Relaxed structures from a DFT study of CH3OH adsorbed on Ir(111) precovered with 3.9 CO per nm²

They can include metastable forms and reference structures, such as a clean host or a free molecule. Learned potentials proposed many of the starting structures, and made any amorphous part.

A slab (C5H4Ir96O5), relaxed in rev-vdW-DF2 with the first 64 atoms held:
110
Lattice="10.9144 0 0 -5.4572 9.4522 0 0 0 27.5" pbc="T T F"
Ir 1.364 0.788 6
Ir 4.093 0.788 6
Ir 6.822 0.788 6
Ir 9.55 0.788 6
Ir 0 3.151 6
Ir 2.729 3.151 6
Ir 5.457 3.151 6
Ir 8.186 3.151 6
Ir -1.364 5.514 6
Ir 1.364 5.514 6
Ir 4.093 5.514 6
Ir 6.822 5.514 6
Ir -2.729 7.877 6
Ir 0 7.877 6
Ir 2.729 7.877 6
Ir 5.457 7.877 6
Ir 0 0 8.228
Ir 2.729 0 8.228
Ir 5.457 0 8.228
Ir 8.186 0 8.228
Ir -1.364 2.363 8.228
Ir 1.364 2.363 8.228
Ir 4.093 2.363 8.228
Ir 6.822 2.363 8.228
Ir -2.729 4.726 8.228
Ir 0 4.726 8.228
Ir 2.729 4.726 8.228
Ir 5.457 4.726 8.228
Ir -4.093 7.089 8.228
Ir -1.364 7.089 8.228
Ir 1.364 7.089 8.228
Ir 4.093 7.089 8.228
Ir 0 1.575 10.456
Ir 2.729 1.575 10.456
Ir 5.457 1.575 10.456
Ir 8.186 1.575 10.456
Ir -1.364 3.938 10.456
Ir 1.364 3.938 10.456
Ir 4.093 3.938 10.456
Ir 6.822 3.938 10.456
Ir -2.729 6.301 10.456
Ir 0 6.301 10.456
Ir 2.729 6.301 10.456
Ir 5.457 6.301 10.456
Ir -4.093 8.665 10.456
Ir -1.364 8.665 10.456
Ir 1.364 8.665 10.456
Ir 4.093 8.665 10.456
Ir 1.364 0.788 12.684
Ir 4.093 0.788 12.684
Ir 6.822 0.788 12.684
Ir 9.55 0.788 12.684
Ir 0 3.151 12.684
Ir 2.729 3.151 12.684
Ir 5.457 3.151 12.684
Ir 8.186 3.151 12.684
Ir -1.364 5.514 12.684
Ir 1.364 5.514 12.684
Ir 4.093 5.514 12.684
Ir 6.822 5.514 12.684
Ir -2.729 7.877 12.684
Ir 0 7.877 12.684
Ir 2.729 7.877 12.684
Ir 5.457 7.877 12.684
Ir 5.467 0.01 14.908
Ir 8.185 0.015 14.911
Ir 6.823 2.341 14.933
Ir 1.364 2.363 14.911
Ir 4.103 2.351 14.9
Ir 9.547 2.357 14.904
Ir -2.723 4.719 14.891
Ir 0.008 4.736 14.927
Ir 2.719 4.718 14.904
Ir 5.468 4.717 14.886
Ir -4.083 7.106 14.904
Ir -1.354 7.091 14.898
Ir 1.352 7.089 14.908
Ir 4.094 7.095 14.888
Ir -5.447 9.445 14.896
Ir -2.728 9.438 14.898
Ir 0.023 1.575 17.055
Ir 2.725 1.568 17.051
Ir -1.373 3.938 17.061
Ir 1.391 3.929 17.123
Ir 4.109 3.958 17.064
Ir 6.824 3.967 17.065
Ir -2.73 6.275 17.064
Ir 2.765 6.301 17.062
Ir 5.457 6.281 17.059
Ir 1.387 8.645 17.064
Ir 4.097 8.629 17.064
Ir -1.358 8.659 17.053
Ir 5.438 1.572 17.307
Ir 8.227 1.568 17.305
Ir 0.002 6.306 17.307
Ir -4.088 8.651 17.319
C 5.269 1.545 19.138
C 8.422 1.566 19.135
C -0.083 6.402 19.142
C -4.077 8.672 19.156
O 1.326 3.768 19.392
H 1.214 2.802 19.506
H 3.373 3.745 19.913
H 2.503 5.306 20.075
C 2.43 4.222 20.22
O 5.15 1.539 20.291
O 8.556 1.569 20.286
O -0.135 6.471 20.297
O -4.069 8.696 20.314
H 2.196 3.993 21.269

A slab (C5H4Ir96O5), relaxed in rev-vdW-DF2 with the first 64 atoms held:
110
Lattice="10.9144 0 0 -5.4572 9.4522 0 0 0 27.5" pbc="T T F"
Ir 1.364 0.788 6
Ir 4.093 0.788 6
Ir 6.822 0.788 6
Ir 9.55 0.788 6
Ir 0 3.151 6
Ir 2.729 3.151 6
Ir 5.457 3.151 6
Ir 8.186 3.151 6
Ir -1.364 5.514 6
Ir 1.364 5.514 6
Ir 4.093 5.514 6
Ir 6.822 5.514 6
Ir -2.729 7.877 6
Ir 0 7.877 6
Ir 2.729 7.877 6
Ir 5.457 7.877 6
Ir 0 0 8.228
Ir 2.729 0 8.228
Ir 5.457 0 8.228
Ir 8.186 0 8.228
Ir -1.364 2.363 8.228
Ir 1.364 2.363 8.228
Ir 4.093 2.363 8.228
Ir 6.822 2.363 8.228
Ir -2.729 4.726 8.228
Ir 0 4.726 8.228
Ir 2.729 4.726 8.228
Ir 5.457 4.726 8.228
Ir -4.093 7.089 8.228
Ir -1.364 7.089 8.228
Ir 1.364 7.089 8.228
Ir 4.093 7.089 8.228
Ir 0 1.575 10.456
Ir 2.729 1.575 10.456
Ir 5.457 1.575 10.456
Ir 8.186 1.575 10.456
Ir -1.364 3.938 10.456
Ir 1.364 3.938 10.456
Ir 4.093 3.938 10.456
Ir 6.822 3.938 10.456
Ir -2.729 6.301 10.456
Ir 0 6.301 10.456
Ir 2.729 6.301 10.456
Ir 5.457 6.301 10.456
Ir -4.093 8.665 10.456
Ir -1.364 8.665 10.456
Ir 1.364 8.665 10.456
Ir 4.093 8.665 10.456
Ir 1.364 0.788 12.684
Ir 4.093 0.788 12.684
Ir 6.822 0.788 12.684
Ir 9.55 0.788 12.684
Ir 0 3.151 12.684
Ir 2.729 3.151 12.684
Ir 5.457 3.151 12.684
Ir 8.186 3.151 12.684
Ir -1.364 5.514 12.684
Ir 1.364 5.514 12.684
Ir 4.093 5.514 12.684
Ir 6.822 5.514 12.684
Ir -2.729 7.877 12.684
Ir 0 7.877 12.684
Ir 2.729 7.877 12.684
Ir 5.457 7.877 12.684
Ir 8.198 0.004 14.913
Ir 1.358 2.361 14.908
Ir 4.1 2.362 14.89
Ir 6.839 2.357 14.906
Ir 9.546 2.355 14.908
Ir -2.725 4.73 14.886
Ir 0.009 4.733 14.928
Ir 2.723 4.727 14.904
Ir 5.468 4.737 14.898
Ir -1.364 7.082 14.902
Ir 1.358 7.081 14.91
Ir 4.11 7.086 14.911
Ir 6.816 7.092 14.934
Ir -5.445 9.435 14.899
Ir -2.735 9.433 14.894
Ir 0.008 9.444 14.885
Ir 0.012 1.578 17.06
Ir 2.764 1.575 17.054
Ir 5.449 1.568 17.065
Ir -1.372 3.933 17.067
Ir 1.393 3.921 17.123
Ir 4.103 3.912 17.059
Ir 6.839 3.928 17.063
Ir -2.707 6.271 17.068
Ir 2.739 6.301 17.063
Ir -1.335 8.68 17.059
Ir 1.366 8.667 17.062
Ir 4.09 8.657 17.067
Ir 8.193 1.571 17.316
Ir 0.006 6.309 17.315
Ir 5.456 6.271 17.295
Ir -4.07 8.684 17.299
C 5.386 6.125 19.127
C -0.058 6.395 19.149
C -3.97 8.86 19.128
C 8.213 1.562 19.155
O 1.312 3.74 19.388
H 1.146 2.779 19.485
H 3.357 3.611 19.895
H 2.55 5.203 20.119
C 2.437 4.119 20.225
O 8.233 1.558 20.313
O 5.335 6.025 20.281
O -0.095 6.458 20.305
O -3.904 8.991 20.279
H 2.199 3.864 21.267

A slab (C5H4Ir96O5), relaxed in rev-vdW-DF2 with the first 64 atoms held:
110
Lattice="10.9144 0 0 -5.4572 9.4522 0 0 0 27.5" pbc="T T F"
Ir 1.364 0.788 6
Ir 4.093 0.788 6
Ir 6.822 0.788 6
Ir 9.55 0.788 6
Ir 0 3.151 6
Ir 2.729 3.151 6
Ir 5.457 3.151 6
Ir 8.186 3.151 6
Ir -1.364 5.514 6
Ir 1.364 5.514 6
Ir 4.093 5.514 6
Ir 6.822 5.514 6
Ir -2.729 7.877 6
Ir 0 7.877 6
Ir 2.729 7.877 6
Ir 5.457 7.877 6
Ir 0 0 8.228
Ir 2.729 0 8.228
Ir 5.457 0 8.228
Ir 8.186 0 8.228
Ir -1.364 2.363 8.228
Ir 1.364 2.363 8.228
Ir 4.093 2.363 8.228
Ir 6.822 2.363 8.228
Ir -2.729 4.726 8.228
Ir 0 4.726 8.228
Ir 2.729 4.726 8.228
Ir 5.457 4.726 8.228
Ir -4.093 7.089 8.228
Ir -1.364 7.089 8.228
Ir 1.364 7.089 8.228
Ir 4.093 7.089 8.228
Ir 0 1.575 10.456
Ir 2.729 1.575 10.456
Ir 5.457 1.575 10.456
Ir 8.186 1.575 10.456
Ir -1.364 3.938 10.456
Ir 1.364 3.938 10.456
Ir 4.093 3.938 10.456
Ir 6.822 3.938 10.456
Ir -2.729 6.301 10.456
Ir 0 6.301 10.456
Ir 2.729 6.301 10.456
Ir 5.457 6.301 10.456
Ir -4.093 8.665 10.456
Ir -1.364 8.665 10.456
Ir 1.364 8.665 10.456
Ir 4.093 8.665 10.456
Ir 1.364 0.788 12.684
Ir 4.093 0.788 12.684
Ir 6.822 0.788 12.684
Ir 9.55 0.788 12.684
Ir 0 3.151 12.684
Ir 2.729 3.151 12.684
Ir 5.457 3.151 12.684
Ir 8.186 3.151 12.684
Ir -1.364 5.514 12.684
Ir 1.364 5.514 12.684
Ir 4.093 5.514 12.684
Ir 6.822 5.514 12.684
Ir -2.729 7.877 12.684
Ir 0 7.877 12.684
Ir 2.729 7.877 12.684
Ir 5.457 7.877 12.684
Ir 8.195 0.016 14.902
Ir 1.361 2.379 14.899
Ir 4.099 2.369 14.888
Ir 6.84 2.365 14.9
Ir 9.546 2.36 14.904
Ir -2.723 4.733 14.901
Ir 0.005 4.713 14.899
Ir 2.724 4.715 14.905
Ir 5.465 4.741 14.913
Ir -1.373 7.083 14.923
Ir 1.37 7.085 14.894
Ir 4.102 7.081 14.901
Ir 6.826 7.067 14.937
Ir -5.45 9.446 14.892
Ir -2.726 9.437 14.907
Ir -0.001 9.446 14.902
Ir 0.025 1.555 17.058
Ir 2.75 1.564 17.064
Ir 5.452 1.579 17.064
Ir -1.351 3.92 17.057
Ir 4.111 3.904 17.061
Ir 6.826 3.916 17.06
Ir 0.04 6.303 17.06
Ir 2.717 6.312 17.055
Ir -4.098 8.69 17.072
Ir -1.338 8.672 17.117
Ir 1.377 8.651 17.055
Ir 4.108 8.665 17.064
Ir 8.197 1.564 17.311
Ir 1.382 3.93 17.32
Ir -2.697 6.281 17.29
Ir 5.434 6.296 17.303
C 8.209 1.577 19.148
C -2.573 6.131 19.121
C 5.231 6.299 19.134
C 1.375 3.936 19.157
O -1.421 8.83 19.391
H 3.808 0.327 19.482
H 0.6 9.126 19.927
H -0.056 7.463 20.086
C -0.273 8.527 20.227
O 8.207 1.577 20.307
O 1.373 3.943 20.316
O -2.493 6.021 20.272
O 5.1 6.305 20.285
H -0.542 8.722 21.274

A slab (C5H4Ir96O5), relaxed in rev-vdW-DF2 with the first 64 atoms held:
110
Lattice="10.9144 0 0 -5.4572 9.4522 0 0 0 27.5" pbc="T T F"
Ir 1.364 0.788 6
Ir 4.093 0.788 6
Ir 6.822 0.788 6
Ir 9.55 0.788 6
Ir 0 3.151 6
Ir 2.729 3.151 6
Ir 5.457 3.151 6
Ir 8.186 3.151 6
Ir -1.364 5.514 6
Ir 1.364 5.514 6
Ir 4.093 5.514 6
Ir 6.822 5.514 6
Ir -2.729 7.877 6
Ir 0 7.877 6
Ir 2.729 7.877 6
Ir 5.457 7.877 6
Ir 0 0 8.228
Ir 2.729 0 8.228
Ir 5.457 0 8.228
Ir 8.186 0 8.228
Ir -1.364 2.363 8.228
Ir 1.364 2.363 8.228
Ir 4.093 2.363 8.228
Ir 6.822 2.363 8.228
Ir -2.729 4.726 8.228
Ir 0 4.726 8.228
Ir 2.729 4.726 8.228
Ir 5.457 4.726 8.228
Ir -4.093 7.089 8.228
Ir -1.364 7.089 8.228
Ir 1.364 7.089 8.228
Ir 4.093 7.089 8.228
Ir 0 1.575 10.456
Ir 2.729 1.575 10.456
Ir 5.457 1.575 10.456
Ir 8.186 1.575 10.456
Ir -1.364 3.938 10.456
Ir 1.364 3.938 10.456
Ir 4.093 3.938 10.456
Ir 6.822 3.938 10.456
Ir -2.729 6.301 10.456
Ir 0 6.301 10.456
Ir 2.729 6.301 10.456
Ir 5.457 6.301 10.456
Ir -4.093 8.665 10.456
Ir -1.364 8.665 10.456
Ir 1.364 8.665 10.456
Ir 4.093 8.665 10.456
Ir 1.364 0.788 12.684
Ir 4.093 0.788 12.684
Ir 6.822 0.788 12.684
Ir 9.55 0.788 12.684
Ir 0 3.151 12.684
Ir 2.729 3.151 12.684
Ir 5.457 3.151 12.684
Ir 8.186 3.151 12.684
Ir -1.364 5.514 12.684
Ir 1.364 5.514 12.684
Ir 4.093 5.514 12.684
Ir 6.822 5.514 12.684
Ir -2.729 7.877 12.684
Ir 0 7.877 12.684
Ir 2.729 7.877 12.684
Ir 5.457 7.877 12.684
Ir -0.003 0.013 14.915
Ir 2.724 0.002 14.903
Ir 8.201 0.013 14.91
Ir 1.365 2.354 14.924
Ir 4.088 2.365 14.908
Ir 6.843 2.365 14.891
Ir 9.549 2.352 14.925
Ir -2.719 4.731 14.911
Ir 0.002 4.713 14.885
Ir 2.728 4.737 14.907
Ir 5.467 4.728 14.879
Ir -4.082 7.086 14.906
Ir -1.371 7.074 14.902
Ir 1.381 7.084 14.908
Ir 4.087 7.091 14.914
Ir 0.01 9.442 14.889
Ir 2.769 1.559 17.118
Ir 5.459 1.564 17.051
Ir -1.338 3.948 17.065
Ir 1.366 3.948 17.067
Ir 4.121 3.93 17.062
Ir 6.804 3.945 17.06
Ir 0.015 6.287 17.066
Ir 5.471 6.283 17.063
Ir -4.082 8.646 17.065
Ir 4.11 8.644 17.067
Ir -1.342 8.659 17.057
Ir 1.351 8.657 17.061
Ir 0.028 1.564 17.3
Ir 8.158 1.565 17.305
Ir -2.712 6.29 17.317
Ir 2.741 6.289 17.314
C 0.046 1.589 19.138
C 7.897 1.577 19.128
C -2.705 6.32 19.153
C 2.748 6.291 19.153
O 2.952 1.704 19.388
H 3.722 2.309 19.442
H -1.37 9.436 19.843
H -3.142 9.351 20.133
C 3.205 0.533 20.209
O 0.043 1.599 20.296
O 7.708 1.584 20.271
O 2.756 6.287 20.311
O -2.698 6.354 20.311
H 3.349 0.859 21.248

A slab (C4Ir96O4), relaxed in rev-vdW-DF2 with the first 64 atoms held:
104
Lattice="10.9144 0 0 -5.4572 9.4522 0 0 0 27.5" pbc="T T F"
Ir 1.364 0.788 6
Ir 4.093 0.788 6
Ir 6.822 0.788 6
Ir 9.55 0.788 6
Ir 0 3.151 6
Ir 2.729 3.151 6
Ir 5.457 3.151 6
Ir 8.186 3.151 6
Ir -1.364 5.514 6
Ir 1.364 5.514 6
Ir 4.093 5.514 6
Ir 6.822 5.514 6
Ir -2.729 7.877 6
Ir 0 7.877 6
Ir 2.729 7.877 6
Ir 5.457 7.877 6
Ir 0 0 8.228
Ir 2.729 0 8.228
Ir 5.457 0 8.228
Ir 8.186 0 8.228
Ir -1.364 2.363 8.228
Ir 1.364 2.363 8.228
Ir 4.093 2.363 8.228
Ir 6.822 2.363 8.228
Ir -2.729 4.726 8.228
Ir 0 4.726 8.228
Ir 2.729 4.726 8.228
Ir 5.457 4.726 8.228
Ir -4.093 7.089 8.228
Ir -1.364 7.089 8.228
Ir 1.364 7.089 8.228
Ir 4.093 7.089 8.228
Ir 0 1.575 10.456
Ir 2.729 1.575 10.456
Ir 5.457 1.575 10.456
Ir 8.186 1.575 10.456
Ir -1.364 3.938 10.456
Ir 1.364 3.938 10.456
Ir 4.093 3.938 10.456
Ir 6.822 3.938 10.456
Ir -2.729 6.301 10.456
Ir 0 6.301 10.456
Ir 2.729 6.301 10.456
Ir 5.457 6.301 10.456
Ir -4.093 8.665 10.456
Ir -1.364 8.665 10.456
Ir 1.364 8.665 10.456
Ir 4.093 8.665 10.456
Ir 1.364 0.788 12.684
Ir 4.093 0.788 12.684
Ir 6.822 0.788 12.684
Ir 9.55 0.788 12.684
Ir 0 3.151 12.684
Ir 2.729 3.151 12.684
Ir 5.457 3.151 12.684
Ir 8.186 3.151 12.684
Ir -1.364 5.514 12.684
Ir 1.364 5.514 12.684
Ir 4.093 5.514 12.684
Ir 6.822 5.514 12.684
Ir -2.729 7.877 12.684
Ir 0 7.877 12.684
Ir 2.729 7.877 12.684
Ir 5.457 7.877 12.684
Ir 5.466 0.009 14.911
Ir 8.186 0.014 14.913
Ir 4.105 2.35 14.9
Ir 6.824 2.341 14.933
Ir 1.364 2.359 14.899
Ir 9.545 2.355 14.905
Ir -2.723 4.719 14.895
Ir 0 4.74 14.907
Ir 2.729 4.725 14.887
Ir 5.469 4.716 14.892
Ir -4.083 7.104 14.905
Ir -1.351 7.09 14.905
Ir 1.354 7.091 14.909
Ir 4.095 7.097 14.892
Ir -5.448 9.445 14.904
Ir -2.728 9.438 14.906
Ir 0.031 1.59 17.06
Ir 2.716 1.585 17.055
Ir -1.359 3.939 17.062
Ir 1.389 3.923 17.067
Ir 4.09 3.959 17.07
Ir 6.825 3.966 17.067
Ir -2.726 6.275 17.067
Ir 2.76 6.287 17.066
Ir 5.457 6.28 17.06
Ir 1.384 8.643 17.066
Ir 4.095 8.628 17.066
Ir -1.354 8.654 17.06
Ir 5.436 1.573 17.298
Ir 8.228 1.568 17.3
Ir 0.013 6.288 17.313
Ir -4.088 8.655 17.312
C 5.265 1.559 19.137
C 8.411 1.562 19.137
C 0.013 6.302 19.158
C -4.076 8.655 19.157
O 5.157 1.55 20.288
O 8.529 1.56 20.287
O 0.013 6.312 20.313
O -4.066 8.653 20.312
